Calculated properties

CsKOs2F12 (space group R-3m)
functional: DFT-LDA
remark: doubtful: it includes the strain energy of another functional's geometry
ΔH_mix relative to CsOsF₆ (R3̄m) and KOsF₆ (R3̄m): 2.544 meV/atom